| Compound | Space group | System | Method | Remark | Result | lab value |
|---|---|---|---|---|---|---|
| cubic Ba4Nb4O24Pb3Ti4 | P-43m | - | r²SCAN | - | net magnetization 0.00 Bohr magnetons per atom | - |
| monoclinic CuGeKS3 | C2/c | - | HSE06 | - | calculated E_gap 1.21 eV | - |
| orthorhombic BClCu2Se3Zn | Pmn2_1 | - | HSE06 | - | volume 20.4 Å³/atom | - |
| rhombohedral Cu3O11Ta3Ti | R-3c | temperature: 300 | r2SCAN+U | - | κ_L along c at 300 K (r2SCAN+U, phonon BTE) 1.93 W m⁻¹ K⁻¹ | - |
| trigonal Ba5BiC6H6TeIF10 | P3 | - | rev-vdW-DF2 | - | net magnetization 0.00 Bohr magnetons per atom | - |
| calcite-type GaBO3 | R-3c | (11-26) surface | r²SCAN | - | surface energy 1.19 J/m^2 | - |
| CuMgHg2GaTe5 | C2221 | (101) surface | r2SCAN+rVV10 | - | surface energy 0.37 J/m^2 | - |
| (VO)2P2O7 | Pbcn | - | r2SCAN+U | - | net magnetization 0.00 Bohr magnetons per atom | - |
| Cs2AgIn3Te6 | C2/c | - | r2SCAN+rVV10 | - | B_0 23 GPa | - |
| tetragonal ordered LuI0.5Br2.5 | P4_322 | - | r²SCAN | - | mass density 3.77 g/cc; energy relative to competing phases 22 meV atom⁻¹; E_coh per atom 4.05 eV atom⁻¹ | - |
| orthorhombic AlGe4Pr2 | Pnma | wavelength: 633, thickness: 10 | GGA-PBEsol | - | spectrally averaged (400–700 nm) volume-normalised absorption of a small nanosphere in water 12.4 μm² per μm³; spectrally averaged (700–1350 nm) volume-normalised absorption of a small nanosphere in water 4.1 μm² per μm³; imaginary part of the interband dielectric function averaged over 800–2500 nm 44.1 | - |
| orthorhombic Al2Ga4P4S3 (010) surface | Pmn2_1 | - | r²SCAN | - | IP 6.53 eV | - |
| tetragonal CaRh5Sc4 | P4/mmm | gap: HSE06 | an index that was given by hand | with an index that was given by hand | mask-induced best-focus difference between two pitches 5.9 nm; film thickness required to reach an optical density of 3 at 193 nm 48 nm; photomask dense-line image contrast 95.3 %; film RI at 193 nm 2.00; k_film(193 nm) 2.20 | - |
| monoclinic CdHg2S3SeZn | Cm | - | r2SCAN+rVV10 | - | formation energy -0.52 eV atom⁻¹ | - |
| orthorhombic C4Mg5W | Pmmn | - | r2SCANh, of the electrons alone, at long wavelengths | - | birefringence 0.192; RI 2.730 | - |
| orthorhombic F3V | Cmcm | - | r²SCAN | - | shear modulus μ 38 GPa; Young's modulus (Y) 80 GPa | - |
| orthorhombic RhSiTe | Pbca | - | HSEsol | - | calculated smallest direct gap 0.81 eV; calculated E_g^SOC 0.64 eV; mass density 7.86 g/cc; energy relative to competing phases -37 meV atom⁻¹ | - |
| LiSc2O3 | P63/mmc | - | r²SCAN | - | shear modulus μ 67 GPa; Young's modulus (Y) 167 GPa | - |
| orthorhombic O7SeTe2 | Pmn2_1 | - | r2SCAN+D4 | - | volume 15.2 Å³/atom | - |
| Nb3B2 | P4/mbm | - | r2SCAN with the coupling to phonons | - | γ (r2SCAN, with SOC correction if any) 3.86 mJ/(mol K²) | - |
| lime (CaO) | - | - | PBE0 | - | formation energy -3.02 eV atom⁻¹ | formation enthalpy = -151.9 kcal/mol (rock-salt, 298 K) |
| double perovskite MoO6Sr2V | - | - | r²SCAN | - | formation energy -2.87 eV atom⁻¹ | - |
| RuCuZn4 | Amm2 | - | r²SCAN | - | shear modulus μ 35 GPa; Young's modulus (Y) 96 GPa | - |
| tetragonal Ba7Bi3O2 | I4/mmm | - | r2SCAN+rVV10 | - | volume 34.8 Å³/atom | - |
| tetragonal NdSeTe | P4/nmm | - | r2SCAN+rVV10 | 4f moments left out | net magnetization 0.00 Bohr magnetons per atom | - |
| trigonal O2Pd | P-3m1 | temperature: 300, bands: hse06, carriers: holes, doping: 20 | phonons at Γ and the response to a field (r2SCAN+rVV10) | - | low-frequency dielectric constant used as input to AMSET 13.7; effective polar-optical-phonon (POP) energy 79 meV | - |
| orthorhombic S3ScTh | Cmcm | - | r2SCAN+rVV10 | - | net magnetization 0.00 Bohr magnetons per atom | - |
| monoclinic La2N3Ru (101) surface | C2/c | - | r2SCAN+rVV10 | - | surface energy 1.24 J/m^2 | - |
| monoclinic SbTe5 (111) surface | P2/m | - | r2SCAN+rVV10 | - | work function φ 4.64 eV | - |
| monoclinic BLuO3 (010) surface | C2/c | - | r²SCAN | - | surface energy 0.83 J/m^2 | - |
| ZnAlReN4 | I-4 | temperature: 300 | r²SCAN | - | maximum directional lattice thermal conductivity at 300 K from the Boltzmann transport equation with r2SCAN 37.97 W m⁻¹ K⁻¹; average lattice thermal conductivity κ_L at 300 K without isotope scattering (Boltzmann transport equation, r2SCAN) 30.93 W m⁻¹ K⁻¹; r2SCAN BTE 4ph share of heat-carrying phonon scattering at T = 300 K 5.4 %; phonon MFP at 50% of cumulative κ_L at 300 K from the Boltzmann transport equation with r2SCAN 189.5 nm; phononic thermal conductivity κ_ph parallel to the crystallographic a axis at 300 K from the BTE at the r2SCAN level 26.50 W m⁻¹ K⁻¹; phonon thermal conductivity along b at 300 K from r²SCAN Boltzmann transport calculations 26.50 W m⁻¹ K⁻¹ | - |
| Ni3Ga2Si | P6/mmm | - | r²SCAN | - | volume 13.5 Å³/atom | - |